We ran HSE06 on r2SCAN+rVV10 geometries on a freestanding (010)-oriented monoclinic HfO₂ (P21/c) thin film with a thickness of 6 cation layers (with 2 HCl taken up on each face per 26 Å² cell) (remark: this method missed its lab check; sensitive to the arrangement of H; the k-mesh can miss a band edge) and found that its ionisation energy (from the bulk band edge, mean of both faces) is 9.19 eV.
When a free-standing Hf₀.₅Zr₀.₅O₂ slab (parent phase: antipolar orthorhombic Pbca, orientation: (211), cation layers: 5) (indexed on a 10.0 × 5.2 × 5.1 Å cell, Hf and Zr in alternate planes, with 4 H2O taken up on each face per 90 Å² cell) is calculated with one-shot HSE06 on r2SCAN+rVV10 orbitals and geometries (remark: not checked against measurements; sensitive to the arrangement of H; the k-mesh can miss a band edge), the ionisation energy (face with the higher vacuum level) is 7.43 eV, the ionisation energy (face with the lower vacuum level) is 7.06 eV, the electron affinity (face with the higher vacuum level) is 1.82 eV, the electron affinity (face with the lower vacuum level) is 1.45 eV and the calculated band gap (counting any surface states) is 5.61 eV.
When a freestanding (1̄11)-oriented monoclinic ZrO₂ (P21/c) thin film with a thickness of 5 cation layers (at -1.5% biaxial strain, bare) is calculated with r2SCAN+rVV10 (remark: the same calculation in HSE06 missed its lab check; the k-mesh can miss a band edge), the ionisation energy (from the bulk band edge, mean of both faces) is 7.32 eV.
We ran r2SCAN+rVV10 on a free-standing (110) film of 3 cation layers cut from zinc blende (F-43m) ZnO (indexed on a 4.5 × 4.5 × 4.5 Å cell, bare) (remark: not checked against measurements; the k-mesh can miss a band edge) and found that its ionisation energy (mean of both faces) is 5.94 eV, its electron affinity (mean of both faces) is 4.16 eV and its calculated band gap (counting any surface states) is 1.78 eV.
We ran one-shot HSE06 on r2SCAN+rVV10 orbitals and geometries on a free-standing wurtzite (P6_3mc) AlN(101̄0) slab with 6 cation layers (2×1 cell, with 2 NH3 taken up on each face per 31 Å² cell) (remark: this method missed its lab check; sensitive to the arrangement of H; the k-mesh can miss a band edge) and found that its ionisation energy (from the bulk band edge, mean of both faces) is 6.51 eV.
We ran one-shot HSE06 on r2SCAN+rVV10 orbitals and geometries on a freestanding anatase (I41/amd) TiO₂ (001) slab with 6 cation layers (at +2% biaxial strain, bare) (remark: not checked against measurements; the k-mesh can miss a band edge) and found that its ionisation energy (mean of both faces) is 7.35 eV.
When a free-standing α-Al₂O₃(112̄0) thin film (corundum, R3̄c, 3 cation layers) (indexed on a 4.8 × 4.8 × 13.0 Å cell, bare) is calculated with HSE06 on r2SCAN+rVV10 geometries (remark: this method missed its lab check; it may have no barrier to the lower form; only metastable; the k-mesh can miss a band edge), the ionisation energy (from the bulk band edge, mean of both faces) is 9.64 eV.
When a freestanding (1̄11)-oriented monoclinic HfO₂ (P21/c) thin film with a thickness of 6 cation layers (bare, doped with 1 Ba for Hf and 1 O vacancy per 44 Å² cell, dopants in the middle layers) is calculated with one-shot HSE06 on r2SCAN+rVV10 orbitals and geometries (remark: not checked against measurements; the k-mesh can miss a band edge), the ionisation energy (face with the higher vacuum level) is 7.62 eV, the ionisation energy (face with the lower vacuum level) is 7.26 eV, the electron affinity (face with the higher vacuum level) is 2.60 eV, the electron affinity (face with the lower vacuum level) is 2.23 eV and the calculated band gap (counting any surface states) is 5.03 eV.
When a free-standing (110) film of 6 cation layers cut from rutile (P42/mnm) GeO2 (bare) is calculated with r2SCAN+rVV10 (remark: the same calculation in HSE06 missed its lab check; the k-mesh can miss a band edge), the ionisation energy (from the bulk band edge, mean of both faces) is 8.48 eV.
When a free-standing wurtzite (P6_3mc) GaN(112̄0) slab with 10 cation layers (with 3 HF taken up on each face per 29 Å² cell) is calculated with one-shot HSE06 on r2SCAN+rVV10 orbitals and geometries (remark: not checked against measurements; some molecules are loosely bound and turn easily; sensitive to the arrangement of H; the k-mesh can miss a band edge), the ionisation energy (face with the higher vacuum level) is 8.40 eV, the ionisation energy (face with the lower vacuum level) is 7.14 eV, the electron affinity (face with the higher vacuum level) is 4.85 eV, the electron affinity (face with the lower vacuum level) is 3.59 eV and the calculated band gap (counting any surface states) is 3.55 eV.